Simulation summary

1. BeO in P42/mnm: r2SCAN density ρ 2.92 g/cc, crystal binding energy relative to isolated atoms 6.28 eV per atom [observed: density = 2.69 g/cm³ (beta, tetragonal); BeO (P63mc): cohesive energy = 6.12 eV per atom (heats of formation)]
2. hexagonal Co3Ni in #194: r²SCAN, harmonic min ω_opt(Γ) (r2SCAN, < 0 if imaginary) 131 cm-1, r2SCAN wavenumber of the highest optical mode at Γ excluding the non-analytical term 296 cm-1, minimum r2SCAN phonon frequency at cell-doubling zone-boundary points (negative if imaginary) 111 cm-1, largest imaginary phonon frequency (r2SCAN, given as negative, 0 if none) 0 cm-1, maximum phonon frequency (r2SCAN) 311 cm-1, average phonon frequency (r2SCAN) 216 cm-1